{"compound": "Ge4Ir3Ni", "space_group": "Pm, No. 6", "method": "r²SCAN", "energy of formation [eV per atom]": -0.34}
{"compound": "GeTa2V3", "space_group": "P63/mmc, No. 194", "method": "r²SCAN", "energy of formation [eV per atom]": -0.29}
{"compound": "Ag2F6Se", "space_group": "P42/mnm, No. 136", "method": "r2SCAN+rVV10", "energy of formation [eV per atom]": -1.47}
{"compound": "Ga8IrLu2", "space_group": "P4/mmm, No. 123", "method": "r²SCAN", "energy of formation [eV per atom]": -0.54}
{"compound": "TaNbTe4", "space_group": "P1", "method": "r2SCAN+rVV10", "energy of formation [eV per atom]": -0.48}
{"compound": "Cu7FeV8O32", "space_group": "C2/m", "method": "HSE06+D3", "energy of formation [eV per atom]": -1.46}
{"compound": "Ca5HgRh2", "space_group": "I4/mcm, No. 140", "method": "r²SCAN", "energy of formation [eV per atom]": -0.42}
{"compound": "GeMg7S24Zn16", "space_group": "Pm, No. 6", "method": "r2SCANh", "energy of formation [eV per atom]": -1.15}